{"formula": "SiHCl3 adsorbed on bare β-Si3N4(0001)", "case": "coverage 0.67 per nm², intact", "xc": "r2SCAN+rVV10", "remark": "the surface is metastable, as it has a lower form; at best metastable, as a reacted form is lower in r2SCAN+rVV10", "shortest Cl-Si bond length between adsorbate and surface [angstrom]": 2.21, "shortest Si-N bond length between adsorbate and surface [angstrom]": 1.70, "largest adsorption-induced change in Si-Cl bond length [angstrom]": 0.314, "largest adsorption-induced change in Si-H bond length [angstrom]": 0.001}
{"formula": "Cl* on Si-terminated Mo3Si(110) with Br preadsorbed at a coverage of 7.4 nm⁻²", "case": "1.35 nm² cell", "xc": "rev-vdW-DF2", "minimum adsorbate–surface Cl–Si distance [angstrom]": 2.12}